r2SCAN+rVV10 predicts that PbS (space group P21/m, No. 11) has a ∂Eg/∂p of -130 meV/GPa, a calculated V(dE_g/dV) of 3.36 eV, a calculated derivative of the smallest direct gap with respect to ln V of 3.08 eV and a bulk modulus −V(∂P/∂V) of 25.9 GPa. When PbS (Fm-3m) is measured, the pressure slope of the gap is -91.5 meV/GPa (conduction minimum at L) and the bulk modulus is 52.9 GPa. DFT-r2SCAN predicts that K3Ga2(PO4)3 (space group Pna21, No. 33) has a n(K 3p) per atom summed over filled states of 6.0, a band center ε_3p − E_VBM of occupied K states of -11.17 eV, a n(Ga 4s) per atom summed over filled states of 0.5, a band center ε_4s − E_VBM of occupied Ga states of -7.66 eV, a n(Ga 4p) per atom summed over filled states of 0.8 and a band center ε_4p − E_VBM of occupied Ga states of -5.08 eV.